DFT results

the product complex of the gas-phase ligand exchange RuF5 + Al(C2H5)3 → Ru(C2H5)F4 + Al(C2H5)2F, quartet / ωB97X-V / Ru-F distance (bond that the reaction breaks): 3.80 Å / Ru-F Mayer bond order (bond that the reaction breaks): 0.00 / Al-C distance (bond that the reaction breaks): 3.60 Å / Al-C Mayer bond order (bond that the reaction breaks): 0.00 / Ru-C distance (bond that the reaction forms): 2.03 Å / Ru-C Mayer bond order (bond that the reaction forms): 1.05